DFT results

According to HSE06+D3, TiSn4Se10 (C2/m) has a calculated electronic band gap of 0.8 eV.